Calculations on wurtzite-stannite Ag2HgGeS4 with r2SCAN meta-GGA yield a V/N of 23.1 A^3/atom. With r2SCAN meta-GGA, we obtain for the (001) surface of Ti5N4 (I4/m) a γ_surf of 1.57 J/m². Calculations on Ti3AlC2 MAX phase with r2SCAN meta-GGA yield a formation energy per atom of -0.88 eV/atom. With G0W0 with the Wannier-Mott model (from r2SCAN), we obtain for pyrite-type SnO2 (remark: with the binding by the Wannier-Mott model) a lowest zero-momentum exciton energy EX (G0W0/BSE) of 2.92 eV. Calculations on Li2ZnSiTe4 (I-42m) (carriers: electrons) with HSE06 hybrid DFT yield a smallest HSE06 direct gap between the first and second conduction bands near the band edge (up to 5 eV) of 0.80 eV. Calculations on Co5 Ga1 Mn6 (Cmmm) with r2SCAN meta-GGA yield a theoretical density of 7.82 g/cm^3, an energy above the convex hull of competing phases of 26 meV atom⁻¹, a cohesive energy of the solid of 4.01 eV/atom and a DOS at EF of 0.39 per eV per atom. Calculations on Al1 Ga1 Sb2 (R3m) with r2SCAN meta-GGA yield a high-frequency dielectric constant ε∞ (r2SCAN) of 12.51. Calculations on Al1 O6 V3 (C2) with r2SCAN+U yield a theoretical density of 4.31 g/cm^3 and an energy above the convex hull of competing phases of 76 meV atom⁻¹. With r2SCAN meta-GGA, we obtain for Cu4 Ni3 (I4/mmm) a V/N of 11.0 A^3/atom. Calculations on huntite-type YGa3(BO3)4 with r2SCAN meta-GGA yield a calculated band-gap energy of 5.48 eV. Calculations on Mg2 Ru1 Si2 (C2/m) with r2SCAN meta-GGA yield a V/N of 16.8 A^3/atom. Calculations on Co7 Mo6 (R-3m) with Meep, on r2SCAN yield a wire-grid polarizer extinction ratio at 193 nm of 14.2 dB and a wire-grid polarizer transmittance at 193 nm of 33 %.